Calculated properties

| compound | case | functional | remark | molecular adsorption energy (negative if bound) [eV] |
|---|---|---|---|---|
| clean Ru(0001) | (tert-butyl)(dimethylamino)dimethylsilane adsorbed, lateral cell area: 1.01 nm² | rev-vdW-DF2//r2SCAN+rVV10 | this method missed its lab check on desorption | -0.98 |
| clean W(110) | SiH2I2 adsorbed on a full inhibitor layer of aniline (bound by aniline → C6H6N* + ½ H2; 2.0 per nm²), lateral cell area: 1.48 nm² | r2SCAN+rVV10 | not checked against measurements | -3.26 |
| amorphous Al₂O₃ with 7.2 OH per 100 Å² of surface | H2 adsorbed on a full inhibitor layer of methanethiol (bound by MeSH + OH* → CH3S* + H2O; 4.5 per nm²), lateral cell area: 1.11 nm² | ωB97M-V//r2SCAN+rVV10 | r2SCAN+rVV10 missed its lab check on layers' densities and losses; one patch of a glass that a learned potential made; the slab has a lower form | -0.11 |
| amorphous Si3N4 with 4.3 NH2 and 4.3 NH per nm² | Mo(CO)6 adsorbed on a full inhibitor layer of acetic acid (bound by AcOH + NH2* → C2H3O2* + NH3; 4.3 per nm²), 1.16 nm² cell | rev-vdW-DF2//r2SCAN+rVV10 | not checked against measurements; one patch of a glass that a learned potential made; the slab has a lower form | -0.51 |
| amorphous SiO2 with 4.1 OH per nm² | tricarbonyl(trimethylenemethane)ruthenium adsorbed on a full inhibitor layer of acetic acid (bound by AcOH + OH* → C2H3O2* + H2O; 3.4 per nm²), less one molecule per cell,, 1.45 nm² cell | HSE06-D3(BJ)//r2SCAN+rVV10 | not checked against measurements; one patch of a glass that a learned potential made; the slab has a lower form | -0.65 |
| bare TiSi₂(001) in the C54 phase | tricarbonyl(trimethylenemethane)ruthenium adsorbed on a full inhibitor layer of pyridine (bound by pyridine → C5H4N* + H*; 3.8 per nm²), less one molecule per cell,, lateral cell area: 1.57 nm² | optB88-vdW//r2SCAN+rVV10 | not checked against measurements; the slab has a lower form | -0.83 |
| amorphous HfO2 with 6.7 OH per nm² | HfCl4 adsorbed on a full inhibitor layer of hexanethiol (bound by HexSH + OH* → C6H13S* + H2O; 4.2 per nm²), less one molecule per cell,, 1.19 nm² cell | ωB97M-V//r2SCAN+rVV10 | not checked against measurements; includes a rearrangement of the surface; one patch of a glass that a learned potential made | -2.28 |
| bare Cu(111) | butanoic acid adsorbed, 0.88 nm² cell | RPBE//r2SCAN+rVV10 | not checked against measurements | 0.27 |
| amorphous Si2N2O with 1.7 NH2, 3.4 OH and 3.4 NH per nm² | (cyclopentadienyl)tris(dimethylamido)hafnium adsorbed, 1.18 nm² cell | optB88-vdW//r2SCAN+rVV10 | not checked against measurements; one patch of a glass that a learned potential made; the slab has a lower form | -1.14 |
| AlN(0001) fully covered by NH₂ and NH₃ in a 3:1 ratio, one per top Al site | bis(2,4-dimethylpentadienyl)ruthenium adsorbed, lateral cell area: 1.00 nm² | HSE06-D3(BJ)//r2SCAN+rVV10 | not checked against measurements; the polar slab has an unscreened field | -0.73 |
| clean Mo(110) | MoO2Cl2 adsorbed on a full inhibitor layer of butanal (bound by butanal → C4H7O* + ½ H2; 5.9 per nm²), less one molecule per cell,, lateral cell area: 1.54 nm² | optB88-vdW//r2SCAN+rVV10 | not checked against measurements; the adsorbed precursor is ionized, so this holds only at about one per cell | -0.85 |
| pristine TiN(100) | tricarbonyl(1,3-cyclohexadiene)ruthenium adsorbed, lateral cell area: 1.16 nm² | optB88-vdW//r2SCAN+rVV10 | not checked against measurements | -1.34 |